formula	symmetry	system	functional	density of states within about 0.2 eV of the Fermi level [states/eV per atom]	largest spin moment on one atom [μB]	largest orbital moment on one atom, in size [μB]
ZrMnGe	I4/mmm	+2.25% uniaxial strain along [001]	PBEsol+SOC	0.729	2.007	0.014